Calculations on a neutral Rh vacancy in Ti3Rh2NiGaAl2 (Amm2) (27-atom cell, from the pure elements) with SG4 (remark: doubtful: it includes the strain energy of another functional's geometry) yield an E_f of 3.34 eV.
Calculations on a neutral Yb vacancy (site 3 of 3) in Yb5Ag3 (Fmmm) (32-atom cell, Yb-rich) with DFT-r2SCAN (remark: doubtful: it includes the strain energy of another functional's geometry) yield an E_f of 1.51 eV.